HfNbMo3 (R3m), on the lattice of TaNbMo3
functional: GGA-PBEsol
c-axis resistivity scaling figure of merit (ρ0λ): 10.04 10⁻¹⁶ Ω m²

TaMo2N3 (R32)
functional: r2SCAN meta-GGA
c-axis resistivity scaling figure of merit (ρ0λ): 6.787 10⁻¹⁶ Ω m²

Ba3Mg2 (P-3m1)
functional: r2SCAN meta-GGA
c-axis resistivity scaling figure of merit (ρ0λ): 23.57 10⁻¹⁶ Ω m²

AgAuIn2 (P-3m1), on the lattice of PdAuIn2
functional: r2SCAN meta-GGA
remark: doubtful
c-axis resistivity scaling figure of merit (ρ0λ): 9.761 10⁻¹⁶ Ω m²

LaTiPt2Al (I-4m2), on the lattice of SrTiPt2Al
functional: GGA-PBEsol
c-axis resistivity scaling figure of merit (ρ0λ): 44.74 10⁻¹⁶ Ω m²

MoRh5 (P-62m), on the lattice of MoPd5
functional: GGA-PBEsol
c-axis resistivity scaling figure of merit (ρ0λ): 5.028 10⁻¹⁶ Ω m²

MoCo2B2 (I4/mmm)
functional: r2SCAN meta-GGA
c-axis resistivity scaling figure of merit (ρ0λ): 4.940 10⁻¹⁶ Ω m²

Y2InCu3 (P4mm), on the lattice of Y2AgCu3
functional: GGA-PBEsol
c-axis resistivity scaling figure of merit (ρ0λ): 26.13 10⁻¹⁶ Ω m²

CaHfPt2Al (I-4m2)
functional: r2SCAN meta-GGA
c-axis resistivity scaling figure of merit (ρ0λ): 18.89 10⁻¹⁶ Ω m²

GaZn2Ge (R3m)
functional: GGA-PBEsol
c-axis resistivity scaling figure of merit (ρ0λ): 5.539 10⁻¹⁶ Ω m²

BaInAlGe2 (P3m1)
functional: GGA-PBEsol
c-axis resistivity scaling figure of merit (ρ0λ): 112.3 10⁻¹⁶ Ω m²
VRH Poisson's ratio: 0.285
speed of sound (longitudinal, polycrystalline): 3.943 km s⁻¹
shear sound speed (polycrystalline): 2.162 km s⁻¹
Debye temperature ΘD from the average sound velocity: 242.2 K

HfZnIn (P63/mmc)
functional: r2SCAN meta-GGA
c-axis resistivity scaling figure of merit (ρ0λ): 10.78 10⁻¹⁶ Ω m²

YZrInGa (P4mm)
functional: r2SCAN meta-GGA
c-axis resistivity scaling figure of merit (ρ0λ): 22.66 10⁻¹⁶ Ω m²

ScZr3Ga2 (P-4m2)
functional: GGA-PBEsol
c-axis resistivity scaling figure of merit (ρ0λ): 23.85 10⁻¹⁶ Ω m²

SrAuSi (P63/mmc)
functional: r2SCAN meta-GGA
c-axis resistivity scaling figure of merit (ρ0λ): 93.25 10⁻¹⁶ Ω m²

Ti3MoRu2 (P4/mmm)
functional: r2SCAN meta-GGA
c-axis resistivity scaling figure of merit (ρ0λ): 13.76 10⁻¹⁶ Ω m²